DFT results

transition-state theory on optB88-vdW//r2SCAN+rVV10 (no better than guessing on published processes) gives the initial uptake of tricarbonyl(trimethylenemethane)ruthenium after the inhibitor aniline (100 Pa; a layer with a one-molecule gap in each cell wherever it stays) on bare Ru(0001) versus amorphous SiO2 with 4.1 F per nm² (gas-phase precursor at a pressure of 10 Pa) (remark: r2SCAN+rVV10 missed its lab check on sticking probabilities; first steps on ideal surfaces, not a film's selectivity; one patch of a glass that a learned potential made; the slab has a lower form; this approach missed its lab check on selectivity; uptake on Ru(0001) may be too high; uptake on fluorinated SiO2 may be too low) a log10 of the uptake rate on Ru(0001) over that on fluorinated SiO2 (150 °C) of 19.2, a log10 of the uptake rate on Ru(0001) over that on fluorinated SiO2 (250 °C) of 16.2 and a log10 of the uptake rate on Ru(0001) over that on fluorinated SiO2 (350 °C) of 14.2. r2SCAN+rVV10 gives a shorted MIM capacitor with a wurtzite AlN(0001) layer and SrIrO3(001) electrodes (SrO termination) (8 cation planes thick, cubic perovskite SrIrO3 strained to fit the film, abrupt single-domain model, planes counted from the interface that the polarization points away from) (remark: not checked against measurements; an electrode reconstructed) a mean cation Bader charge in cation plane 7 of 2.39 e and a mean cation Bader charge in cation plane 8 of 2.39 e. rev-vdW-DF2//r2SCAN+rVV10 predicts that the etch step (*O)3Si(OH) + HF(g) + HF(g) → (*O)3SiF + HF(g) + H2O(g) (HF replacing OH, with a second HF as the proton's relay) on amorphous SiO2 with 4.1 OH per nm² (at a site where one Si atom starts bonded to O at 1.60, O at 1.63, O at 1.64, O at 1.64 Å, 1.45 nm² cell) (remark: r2SCAN+rVV10 missed its lab check on barriers; one patch of a glass that a learned potential made; one site of one small amorphous model; the surface is metastable, as it has a lower form) has an activation barrier (from the adsorbed state) of 0.70 eV, a transition-state energy (relative to the separated reactants) of -0.50 eV, a reverse barrier (from the adsorbed products) of 1.05 eV and an overall barrier (largest rise from any state to a later one, desorption included) of 1.31 eV. r²SCAN gives cubic Laves phase TaBe2 (r2SCAN-relaxed structure) a ballistic conductance per area (across the (001) plane) of 0.442 ×10¹⁵ S/m², a ballistic conductance per area (across the (110) plane) of 0.459 ×10¹⁵ S/m² and a ballistic conductance per area (across the (111) plane) of 0.474 ×10¹⁵ S/m². ωB97M(2)//PBE0-D3(BJ) gives the gas-phase reaction Se(NMe2)2 → Se(NMe2) + NMe2 (remark: not checked against measurements) a bond dissociation enthalpy at 298 K of 189.5 kJ/mol. PBEsol on HSE06 geometries gives an O vacancy (charge -1; spin moment 1 μB; 0.2 Å into the monoclinic HfO2 from the interface; nearest its centre are Si at 1.4 Å, O at 2.0 Å and Hf at 2.0 Å) in a stack of monoclinic HfO2(001)/amorphous SiO2 stack (remark: atoms' shifts narrowly missed their lab check; one small model of the interface) an initial-state O 1s binding-energy shift caused by the defect (one atom 2.8 Å from the defect's centre, the higher in value of 2 sorts there) of -0.61 eV, an initial-state O 1s binding-energy shift caused by the defect (one atom 2.9 Å from the defect's centre) of -0.30 eV, an initial-state O 1s binding-energy shift caused by the defect (mean over 3 atoms 3.2 Å from the defect's centre) of -0.29 eV, an initial-state O 1s binding-energy shift caused by the defect (one atom 3.3 Å from the defect's centre) of -0.29 eV, an initial-state O 1s binding-energy shift caused by the defect (one atom 3.4 Å from the defect's centre) of -0.42 eV and an initial-state O 1s binding-energy shift caused by the defect (mean over 2 atoms 3.6 Å from the defect's centre) of -0.34 eV. scalar-relativistic CCSD(T) predicts that an isolated pair of neutral Cr and Lu atoms (lowest electronic state found, relative to the separate atoms) (remark: not checked against measurements) has an interaction energy (0.8 Å apart) of 354.2 eV, an interaction energy (0.9 Å apart) of 203.5 eV, an interaction energy (1 Å apart) of 120.6 eV, an interaction energy (1.1 Å apart) of 73.36 eV, an interaction energy (1.2 Å apart) of 45.26 eV and an interaction energy (1.3 Å apart) of 27.66 eV. r2SCAN+rVV10//rev-vdW-DF2 predicts that an adlayer of TiCp on Al-terminated γ-TiAl(110) (surface cell area 1.37 nm²) (remark: not checked against measurements; the energy of spin polarization is rev-vdW-DF2's; the slab's lower magnetic state isn't used) has a mean formation energy per adsorbate (0.7 per nm², against Ti(s), CH4(g) and H2(g)) of 4.36 eV, a mean formation energy per adsorbate (2.2 per nm², against Ti(s), CH4(g) and H2(g)) of 4.32 eV, a mean formation energy per adsorbate (2.9 per nm², against Ti(s), CH4(g) and H2(g)) of 4.29 eV, a mean formation energy per adsorbate (3.7 per nm², against Ti(s), CH4(g) and H2(g)) of 4.69 eV and a mean formation energy per adsorbate (4.4 per nm², against Ti(s), CH4(g) and H2(g)) of 5.03 eV.